Computed values

| Formula | Space group | Functional | Remark | ΔH<sub>mix</sub> relative to InSb (Cmcm) and AlSb (Cmcm) [meV atom⁻¹] |
|---|---|---|---|---|
| AlInSb2 | Amm2 | DFT (LDA) | doubtful: it includes the strain energy of another functional's geometry | 32.69 |